Simulation summary

- HfRb₂S₆Y₂ (space group C2/m, monoclinic): r2SCAN+rVV10 number of 4p electrons per rubidium atom in filled states 6.0, centre of gravity of the occupied Rb 4p states with respect to the top of the valence band -10.18 eV, number of 4d electrons per yttrium atom in filled states 1.8, number of 5d electrons per hafnium atom in filled states 2.5, number of 3p electrons per sulfur atom in filled states 4.8, centre of gravity of the occupied S 3p states with respect to the top of the valence band -1.68 eV
- IrMg₈Rh₂ (space group C2/m, monoclinic): r2SCAN ħω_p (intraband, unscreened) 4.62 eV, minimum unscreened ħω_p over polarizations 4.19 eV, position of the lowest plasmon resonance 13.25 eV, −ε1/ε2 at 633 nm 0.33, solar-weighted absorptance of an optically thick sample 40 %, VLT (10 nm film) 31 %
- Ca₇CrMn₇O₂₁Sr (space group P1, triclinic): HSE06 calculated VBM–CBM gap 0.00 eV
- RbKNbCl6 (space group P-31c): r2SCAN+rVV10 electron mass m* in the basal (ab) plane 14 m_e, me* along c 12 m_e
- Mg2Ti3O8 (space group C2/m): r2SCAN bulk modulus B 156 GPa
- AgZn₂Zr₂ (space group P4/mbm, tetragonal): r2SCAN Re(ε) at 633 nm -3.9, optical dielectric constant (imaginary part, 633 nm) 20
- elemental antimony (space group Cmce, orthorhombic): r2SCAN+rVV10 imaginary part of the interband dielectric function at 0.5 eV 4.8, imaginary part of the interband dielectric function at 0.75 eV 7.7, imaginary part of the interband dielectric function at 1 eV 13, imaginary part of the interband dielectric function at 1.25 eV 19, imaginary part of the interband dielectric function at 1.5 eV 22, imaginary part of the interband dielectric function at 2 eV 37
- A-site-ordered perovskite Cr₄Cu₃LaO₁₂: r2SCAN+U E_above_hull 19 meV atom⁻¹, ρ_calc 6.18 g/cm3
- cobalt(II) antimonate (space group P321, trigonal): r2SCAN+U magnetic polarization J 0.12 T
- RhScZn (space group P6̄2m, hexagonal): r2SCAN V/N 16.3 Å^3/atom
- RhRu₅Ta₄ (space group C2/m, monoclinic): r2SCAN PDOS(EF) of tantalum 5d orbitals per eV per atom of Ta 0.26, PDOS(EF) of ruthenium 4d orbitals per eV per atom of Ru 0.50, PDOS(EF) of rhodium 4d orbitals per eV per atom of Rh 0.39
- C6H2Br2Cl3NO (space group P21/c): r2SCAN+rVV10 number of 2p electrons per nitrogen atom in filled states 3.5, centre of gravity of the occupied N 2p states with respect to the top of the valence band -6.28 eV, number of 4p electrons per bromine atom in filled states 5.0, centre of gravity of the occupied Br 4p states with respect to the top of the valence band -2.76 eV, number of 3p electrons per chlorine atom in filled states 5.0, centre of gravity of the occupied Cl 3p states with respect to the top of the valence band -3.16 eV